Q: What does AM05 give for a Co3Mn4Rh(1 0 0) slab (space group I4/mmm, No. 139) (8.1-Å-thick slab)?
A: The near-Fermi-level density of states (DOS, window half-width ≈ 0.2 eV) is 1.302 states/eV per atom, the DOS spin polarization near E_F is 18.44 % and the largest single-site spin moment (m_max) is 3.380 μB.

Task: estimate the BLYP result for an AlGa2Ni3(11-20) slab (space group P-3m1, No. 164) (8.1-Å-thick slab).
Answer: near-Fermi-level density of states (DOS, window half-width ≈ 0.2 eV) 0.509 states/eV per atom

Q: What does AM05 give for the (11-20) surface of Ti2VC (space group P63/mmc) (4.4 Å film)?
A: The near-Fermi-level density of states (DOS, window half-width ≈ 0.2 eV) is 0.863 states/eV per atom.

Q: What does HSE06 give for a Cu2V3(0 0 1) slab (space group I4/mmm, No. 139) (20.6-Å-thick slab)?
A: The near-Fermi-level density of states (DOS, window half-width ≈ 0.2 eV) is 0.596 states/eV per atom.

Q: What does PBEsol give for a NbSnTi2(0 0 1) slab (space group Cmcm, No. 63) (7.1-Å-thick slab)?
A: The near-Fermi-level density of states (DOS, window half-width ≈ 0.2 eV) is 1.209 states/eV per atom.

Q: What does PBEsol give for a CuGa2Hf2(1 0 0) slab (space group P4/mbm, No. 127) (9.5-Å-thick slab) (remark: doubtful)?
A: The near-Fermi-level density of states (DOS, window half-width ≈ 0.2 eV) is 0.649 states/eV per atom.

Task: estimate the HSE06 result for a CoIr2Zn(1 0 0) slab (space group I-4m2, No. 119) (9.2-Å-thick slab).
Answer: near-Fermi-level density of states (DOS, window half-width ≈ 0.2 eV) 0.429 states/eV per atom, DOS spin polarization near E_F 15.66 % and largest single-site spin moment (m_max) 2.160 μB

Q: What does PBEsol give for PuRu (space group Pm-3m, No. 221) (remark: doubtful)?
A: The near-Fermi-level density of states (DOS, window half-width ≈ 0.2 eV) is 2.491 states/eV per atom, the average Fermi velocity is 1.900 10⁵ m/s, the DOS spin polarization near E_F is 78.89 % and the largest single-site spin moment (m_max) is 4.467 μB.